First-principles data

DFT-HSE06 gives Ge4HfV6Zr in Amm2 (+1.2% equibiaxial strain in (001)) (remark: doubtful: the average over energy may be far from the value at the Fermi level itself, and can even change the other way) a density of states within about 0.4 eV of the Fermi level of 0.304 states/eV per atom.
DFT-PBEsol gives BaCdCu4O6 in Pmm2 a density of states within about 0.4 eV of the Fermi level of 0.299 states/eV per atom.
DFT-r2SCAN predicts that AlFe14Pb in Cmmm has a density of states within about 0.4 eV of the Fermi level of 0.623 states/eV per atom, a spin polarisation near the Fermi level of -49.06 %, a shear modulus (Hill average) of 50.19 GPa, a Young's modulus (Hill average) of 135.3 GPa, a largest spin moment on one atom of 2.928 μB and a Poisson's ratio (Hill average) of 0.348.
SOGGA predicts that MoNb3W4 in I4/mmm (at 5 GPa) has a density of states within about 0.4 eV of the Fermi level of 0.499 states/eV per atom.
DFT-r2SCAN gives Ag3Pd5Sn4Zr4 in P-43m a density of states within about 0.4 eV of the Fermi level of 0.320 states/eV per atom.
HSE12s gives Ag2Cu2Ir2Ni in P1 (Cm atomic arrangement with 46% mixed pairs) (remark: doubtful: the average over energy may be far from the value at the Fermi level itself, and can even change the other way) a density of states within about 0.4 eV of the Fermi level of 0.510 states/eV per atom.
DFT-PBEsol predicts that FeI3Rb in P63/mmc (↑↑ spin arrangement) has a density of states within about 0.4 eV of the Fermi level of 0.700 states/eV per atom, a spin polarisation near the Fermi level of -93.63 % and a largest spin moment on one atom of 3.333 μB.
DFT-r2SCAN predicts that Ag2Au8NbTa in P4/mmm (+0.75% uniaxial deformation along [001]) has a density of states within about 0.4 eV of the Fermi level of 0.444 states/eV per atom.